Crystal & Space group & Functional & Remark & Result \\
\hline
orthorhombic GdPd & Cmcm & DFT (r2SCAN) & - & elongation of the equilibrium shape 1.1; flatness of the equilibrium shape 1; share of the equilibrium shape on its main form of face 47.7 %; mean surface energy of the equilibrium shape 1.07 J/m²; formation energy of a 5 nm particle -0.650 eV per atom; sphericity of the equilibrium shape 0.91 \\
tetragonal CaCu4Zn8 & I4/mmm & r2SCAN+rVV10 & - & elongation of the equilibrium shape 1; flatness of the equilibrium shape 1.03; share of the equilibrium shape on its main form of face 29 %; mean surface energy of the equilibrium shape 1.412 J/m²; formation energy of a 5 nm particle -0.023 eV per atom; sphericity of the equilibrium shape 0.97 \\
tetragonal BaAu2Se2 & I4_1/amd & DFT (r2SCAN) & with most of the surface rearranged & elongation of the equilibrium shape 1; flatness of the equilibrium shape 1.16; share of the equilibrium shape on its main form of face 53 %; mean surface energy of the equilibrium shape 0.37 J/m²; formation energy of a 5 nm particle -0.927 eV per atom; sphericity of the equilibrium shape 0.93 \\
RbAsCl4 & P21/c & r2SCAN+rVV10 & - & elongation of the equilibrium shape 1.231; flatness of the equilibrium shape 1.12; share of the equilibrium shape on its main form of face 25 %; mean surface energy of the equilibrium shape 0.16 J/m²; formation energy of a 5 nm particle -1.318 eV per atom; sphericity of the equilibrium shape 0.93 \\
tetragonal Li2GeVO5 & P4/nmm & DFT (r2SCAN) & - & elongation of the equilibrium shape 1; flatness of the equilibrium shape 1.341; mean surface energy of the equilibrium shape 0.87 J/m²; formation energy of a 5 nm particle -2.232 eV per atom \\
Li2ZnSiS4 & I-42m & r2SCAN+rVV10 & - & elongation of the equilibrium shape 1; flatness of the equilibrium shape 1; share of the equilibrium shape on its main form of face 38.8 %; mean surface energy of the equilibrium shape 0.71 J/m²; formation energy of a 5 nm particle -1.049 eV per atom; sphericity of the equilibrium shape 0.95 \\
SrNi4As2 & R-3m & r2SCAN+rVV10 & - & elongation of the equilibrium shape 1; flatness of the equilibrium shape 1.03; share of the equilibrium shape on its main form of face 32 %; mean surface energy of the equilibrium shape 1.43 J/m²; formation energy of a 5 nm particle -0.339 eV per atom; sphericity of the equilibrium shape 0.96 \\
monoclinic Sc3SbTe2 & C2/m & r2SCAN+rVV10 & - & elongation of the equilibrium shape 1; flatness of the equilibrium shape 1; share of the equilibrium shape on its main form of face 67 %; mean surface energy of the equilibrium shape 0.57 J/m²; formation energy of a 5 nm particle -1.137 eV per atom; sphericity of the equilibrium shape 0.81 \\
monoclinic Zr2CoSi2 & C2/m & DFT (r2SCAN) & - & elongation of the equilibrium shape 1.09; flatness of the equilibrium shape 1.07; share of the equilibrium shape on its main form of face 18 %; mean surface energy of the equilibrium shape 2.106 J/m²; formation energy of a 5 nm particle -0.630 eV per atom; sphericity of the equilibrium shape 0.95 \\
rhombohedral Ac6IrO12 & R-3 & DFT (r2SCAN) & - & elongation of the equilibrium shape 1; flatness of the equilibrium shape 1.01; share of the equilibrium shape on its main form of face 67 %; mean surface energy of the equilibrium shape 0.724 J/m²; formation energy of a 5 nm particle -2.950 eV per atom; sphericity of the equilibrium shape 0.86 \\
orthorhombic Li2Ac2Sn3 & Cmcm & r2SCAN+rVV10 & - & elongation of the equilibrium shape 1.01; flatness of the equilibrium shape 1.126; share of the equilibrium shape on its main form of face 30 %; mean surface energy of the equilibrium shape 0.94 J/m²; formation energy of a 5 nm particle -0.569 eV per atom; sphericity of the equilibrium shape 0.96 \\
hexagonal LaAl5 & P6/mmm & r2SCAN+rVV10 & - & elongation of the equilibrium shape 1.01; flatness of the equilibrium shape 1; share of the equilibrium shape on its main form of face 25 %; mean surface energy of the equilibrium shape 1.10 J/m²; formation energy of a 5 nm particle -0.116 eV per atom; sphericity of the equilibrium shape 0.97 \\
ε-TiO & - & r2SCAN+rVV10 & - & elongation of the equilibrium shape 1; flatness of the equilibrium shape 1.14; share of the equilibrium shape on its main form of face 57 %; mean surface energy of the equilibrium shape 2.061 J/m²; formation energy of a 5 nm particle -2.701 eV per atom; sphericity of the equilibrium shape 0.93 \\
orthorhombic Sc4As3Se & Cmmm & r2SCAN+rVV10 & - & elongation of the equilibrium shape 1.04; flatness of the equilibrium shape 1; mean surface energy of the equilibrium shape 0.852 J/m²; formation energy of a 5 nm particle -1.560 eV per atom; sphericity of the equilibrium shape 0.81 \\
Sr5GeSb2 & Pnma & r2SCAN+rVV10 & - & elongation of the equilibrium shape 1.05; flatness of the equilibrium shape 1.122; share of the equilibrium shape on its main form of face 17 %; mean surface energy of the equilibrium shape 0.70 J/m²; formation energy of a 5 nm particle -0.870 eV per atom; sphericity of the equilibrium shape 0.96 \\
orthorhombic MgPd2 & Pnma & DFT (r2SCAN) & - & elongation of the equilibrium shape 1.02; flatness of the equilibrium shape 1.001; share of the equilibrium shape on its main form of face 26 %; mean surface energy of the equilibrium shape 1.44 J/m²; formation energy of a 5 nm particle -0.420 eV per atom; sphericity of the equilibrium shape 0.94 \\
CaEu2Ga & P4/mmm & r2SCAN+rVV10 & - & elongation of the equilibrium shape 1; flatness of the equilibrium shape 1.25; share of the equilibrium shape on its main form of face 23 %; mean surface energy of the equilibrium shape 0.734 J/m²; formation energy of a 5 nm particle -0.107 eV per atom; sphericity of the equilibrium shape 0.94 \\
chalcopyrite ZnGeAs2 & I-42d & r2SCAN+rVV10 & - & elongation of the equilibrium shape 1.02; flatness of the equilibrium shape 1; share of the equilibrium shape on its main form of face 26 %; mean surface energy of the equilibrium shape 0.89 J/m²; formation energy of a 5 nm particle -0.061 eV per atom; sphericity of the equilibrium shape 0.96 \\
trigonal Ni4Ta2O9 & P-3c1 & r2SCAN+U & - & elongation of the equilibrium shape 1.04; flatness of the equilibrium shape 1; share of the equilibrium shape on its main form of face 41 %; mean surface energy of the equilibrium shape 1.23 J/m²; formation energy of a 5 nm particle -2.046 eV per atom; sphericity of the equilibrium shape 0.92 \\
CaIn3 & P63/mmc & r2SCAN+rVV10 & - & elongation of the equilibrium shape 1.09; flatness of the equilibrium shape 1; mean surface energy of the equilibrium shape 0.732 J/m²; formation energy of a 5 nm particle -0.261 eV per atom; sphericity of the equilibrium shape 0.96 \\
trigonal Cu15Te8 & P3m1 & r2SCAN+rVV10 & with most of the surface rearranged & elongation of the equilibrium shape 1; flatness of the equilibrium shape 1.631; share of the equilibrium shape on its main form of face 46 %; mean surface energy of the equilibrium shape 0.37 J/m²; formation energy of a 5 nm particle 0.010 eV per atom; sphericity of the equilibrium shape 0.85 \\
monoclinic Ni5Pd7 & C2/m & DFT (r2SCAN) & - & elongation of the equilibrium shape 1.01; flatness of the equilibrium shape 1.04; share of the equilibrium shape on its main form of face 35 %; mean surface energy of the equilibrium shape 1.63 J/m²; formation energy of a 5 nm particle 0.192 eV per atom; sphericity of the equilibrium shape 0.92 \\
monoclinic Sc6TeSe3 & P2_1/m & r2SCAN+rVV10 & - & elongation of the equilibrium shape 1.07; flatness of the equilibrium shape 1; share of the equilibrium shape on its main form of face 16 %; mean surface energy of the equilibrium shape 0.94 J/m²; formation energy of a 5 nm particle -1.145 eV per atom; sphericity of the equilibrium shape 0.93 \\
CaGd2Te4 & P2/m & r2SCAN+rVV10 & - & elongation of the equilibrium shape 1.206; flatness of the equilibrium shape 1.09; share of the equilibrium shape on its main form of face 52 %; mean surface energy of the equilibrium shape 0.53 J/m²; formation energy of a 5 nm particle -1.553 eV per atom; sphericity of the equilibrium shape 0.89 \\
Sr3PtP4 & Immm & DFT (r2SCAN) & - & elongation of the equilibrium shape 1.31; flatness of the equilibrium shape 1.07; share of the equilibrium shape on its main form of face 33 %; mean surface energy of the equilibrium shape 0.67 J/m²; formation energy of a 5 nm particle -0.985 eV per atom; sphericity of the equilibrium shape 0.91 \\
tetragonal Ta4N5 & I4/m & DFT (r2SCAN) & - & elongation of the equilibrium shape 1; flatness of the equilibrium shape 1.024; share of the equilibrium shape on its main form of face 60 %; mean surface energy of the equilibrium shape 1.60 J/m²; formation energy of a 5 nm particle -1.108 eV per atom; sphericity of the equilibrium shape 0.83 \\
rhombohedral NdDyTe2 & R3m & r2SCAN+rVV10 & - & elongation of the equilibrium shape 1.03; flatness of the equilibrium shape 1; share of the equilibrium shape on its main form of face 63 %; mean surface energy of the equilibrium shape 0.80 J/m²; formation energy of a 5 nm particle -1.436 eV per atom; sphericity of the equilibrium shape 0.89 \\
tetragonal Sr2GeSiAs4 & I-4 & r2SCAN+rVV10 & - & elongation of the equilibrium shape 1.01; flatness of the equilibrium shape 1; share of the equilibrium shape on its main form of face 35 %; mean surface energy of the equilibrium shape 0.73 J/m²; formation energy of a 5 nm particle -0.567 eV per atom; sphericity of the equilibrium shape 0.95 \\
monazite LaPO4 & - & DFT (r2SCAN) & - & elongation of the equilibrium shape 1.611; flatness of the equilibrium shape 1.05; share of the equilibrium shape on its main form of face 45 %; mean surface energy of the equilibrium shape 0.72 J/m²; formation energy of a 5 nm particle -3.217 eV per atom; sphericity of the equilibrium shape 0.86 \\
orthorhombic La3Ni6Zn5 & Immm & r2SCAN+rVV10 & - & elongation of the equilibrium shape 1.11; flatness of the equilibrium shape 1.077; share of the equilibrium shape on its main form of face 32 %; mean surface energy of the equilibrium shape 1.41 J/m²; formation energy of a 5 nm particle -0.147 eV per atom; sphericity of the equilibrium shape 0.95 \\
hexagonal CsIr2In9 & P6/mmm & r2SCAN+rVV10 & - & elongation of the equilibrium shape 1; flatness of the equilibrium shape 1.1; share of the equilibrium shape on its main form of face 37 %; mean surface energy of the equilibrium shape 0.92 J/m²; formation energy of a 5 nm particle -0.136 eV per atom; sphericity of the equilibrium shape 0.97 \\
trigonal La2GdO3 & P-3m1 & DFT (r2SCAN) & - & elongation of the equilibrium shape 1; flatness of the equilibrium shape 1.02; mean surface energy of the equilibrium shape 0.95 J/m²; formation energy of a 5 nm particle -2.920 eV per atom; sphericity of the equilibrium shape 0.93 \\